amorphous SiO2 with an areal OH density of 4.1 groups/nm², reaction O-H* + Hf(NEtMe)4 → O-Hf(NEtMe)3* + HNEtMe (first ligand exchange), A = 1.45 nm² per surface cell by r²SCAN+rVV10 (remark: one patch of a glass that a learned potential made) → Bader charge of the reacting O atom at the transition state -1.56 e, Bader charge of the reacting H atom at the transition state 0.56 e, Bader charge of the reacting Hf atom at the transition state 2.40 e, Bader charge of the reacting N atom at the transition state -1.26 e
amorphous Si3N4 with 4.3 NH2 and 4.3 NH per nm², reaction [C11H19O2]* + Ru(tmm)(CO)3 → [C11H19O2]Ru(tmm)(CO)2* + CO (Ru(tmm)(CO)3 = tricarbonyl(trimethylenemethane)ruthenium) at a full inhibitor layer of 2,2,6,6-tetramethyl-3,5-heptanedione (enol) (bound by Hthd + NH2* → C11H19O2* + NH3; 1.7 per nm²), less one molecule per cell,, 1.16 nm² cell by r²SCAN+rVV10 (remark: an unconfirmed saddle; one patch of a glass that a learned potential made; the reference layer relaxed to a lower form; the slab has a lower form) → Bader charge of the reacting O atom at the transition state -1.22 e, Bader charge of the reacting Ru atom at the transition state 0.90 e, Bader charge of the reacting C atom at the transition state 1.15 e